r²SCAN + T-matrix and Boltzmann transport predicts that P on Si's site in beta-Si3N4 [P63/m] (charge -3, P relaxed off the site, like an interstitial beside a vacancy, no free-carrier scattering, 1e20 defects/cm³, averaged over directions) (remark: this method missed its lab check on dopants that give free carriers; may not be converged in the phonon mesh; this method makes the pure crystal's conductivity far too high) has a lattice thermal conductivity at 300 K (with only the defect's mass change) of 204 W/(m K). RPBE//rev-vdW-DF2 predicts that the Ru(PF3)2* → Ru(PF3)* + PF3* step on a mixed Ru/Si-terminated CsCl-type RuSi(110) slab carrying 14.4 extra Si atoms per nm² (supercell area of 0.97 nm²) (remark: the surface itself rearranges; the layer rearranges into a higher form than its reference, and a lower one may exist; the barrier may be too high, as the path starts above the reactants' lowest state) has an activation barrier from the adsorbed reactant of 1.49 eV. r²SCAN+rVV10 predicts that the band of the umbrella of CH3 bonded to C (2 modes per cell) at the reacting site before the step ZnEt* → Zn* + Et* (earlier: ZnEt2 dissociates at its bond to Et) on bare (0001)-oriented Ru (1.0 nm² surface cell) (remark: not checked against measurements) has an infrared intensity (per cell, field normal to the surface) of 3.7 km/mol. r²SCAN+rVV10 predicts that the band of the rock of GeH3 bonded to Si (mixed with the motion of the slab's own bonds; 2 modes per cell) at the reacting site after the step GeH4(g) → GeH3* + H* (at the two atoms of one dimer (bare Si and bare Sn)) on clean, 2×1-reconstructed (001) face of silicon (2.4 nm² surface cell) (remark: not checked against measurements; the product may have lower forms) has an infrared intensity (per cell, field normal to the surface) of 1.9 km/mol. DD-PBE0 on HSE06 geometries predicts that a substitutional F impurity at the O site adjacent to a substitutional Cl impurity at the O site (FO–ClO) in baddeleyite (zirconium oxide) (charge +1, spin 1/2, on the O site with 3 Zr at a mean 2.09 Å and the O site with 3 Zr at a mean 2.09 Å, about C1 symmetry, nucleus: Zr with 7 O at 2.05 to 2.26 Å, 3.23 Å from the atom with the most spin) (remark: not checked against measurements) has a quadrupole coupling eQVzz/h of ⁹¹Zr of -31.6 MHz. HISS gives an O self-interstitial adjacent to a substitutional P impurity at the Si site (O(i)–P(Si)) in quartz (silicon dioxide) [P3_221, #154] (spin-polarized, total moment 1 μB at charge state 0 and 0 μB at charge state -1, not the lowest-energy structure but a metastable one at charge state 0) (remark: this method missed its lab check) a transition level above valence band (0/-1) of 3.49 eV and a transition level below conduction band (0/-1) of 5.49 eV. GGA-PBEsol gives P42/nmc tetragonal ZrO2, Er on 6.25% of cation sites, compensating O vacancies on 1.56% of O sites (in-plane lattice fixed to the polar phase's (001) plane at +2% biaxial strain, most stable orientation of this phase, one Zr30Er2O63 special quasirandom structure) (remark: the same calculation in r2SCAN+rVV10 missed its lab check; the tetragonal cell is distorted, and is tetragonal only on average) an energy relative to the polar Pca21 film of 5.4 meV per formula unit. r²SCAN molecular dynamics predicts that the recoil ejection of HfCl from the surface of amorphous HfO2 with 6.7 OH per nm², then modified (OH replaced by Cl: 6.7 per nm²) (kick along the outward normal to the group HfCl as a whole with ligands that it shared with its neighbours, which has 3 Hf-O, 3 Hf-Cl and 1 Cl-Hf bonds to the surface and whose Hf lies 3.66 Å below the highest atom, 1.19 nm² cell at 0 K) (remark: not checked against measurements; may be off, as the trajectory didn't conserve energy well; it passes close to another atom; a learned potential made the glass; the threshold for a recoil of one of its atoms alone could be quite different) has a threshold recoil energy (at which the Hf leaves as HfCl4) of 15.2 eV.